r2SCAN-L run on Nb12 Ta1 Ti2 (space group I4/m) (remark: doubtful: it includes the strain energy of another functional's geometry) finished: energy of mixing from TiNb4 and TaNb4 in the I4/m structure = 0.760 meV/atom